DFT results

Task: estimate the PBEsol result for Mn2InP2 (Cmmm) (remark: not the ground state).
Answer: lowest zone-center optical phonon frequency (negative if imaginary) -35.46 1/cm